Crystal & Symmetry & System & Method & Theoretical min. direct gap [eV] & experiment \\
\hline
2H-SiC & P6$_3$mc & +3% biaxial strain in the (0001) plane, other dimensions held & PBE0@PBE & 5.332 & unstrained SiC (cubic, F-43m): smallest direct gap 6.0 eV (300 K) \\
YAlN$_2$ & P3m1 & -1% biaxial strain in the (0001) plane & GW (G₀W₀@PBEsol) & 3.633 & - \\